{"compound": "Zn₂Cd₂S₃Se", "space_group": "P3m1", "method": "DFT-PBE", "ΔE_f [eV atom⁻¹]": -0.67}
{"compound": "ZnMg₃S₄", "space_group": "P4/mmm", "system": "under an applied pressure of 6 GPa", "method": "DFT-PBEsol", "theoretical VBM–CBM gap [eV]": 1.02}